DFT results

compound; system; functional; remark; ETS relative to the gas-phase reactant [eV]
H2O* dissociation to OH* and H* on Ir(111) with 1.9 preadsorbed methylcyclopentadienyl groups per nm²; surface cell area 1.61 nm²; RPBE//rev-vdW-DF2; any barrier to entering the layer is left out; 0.87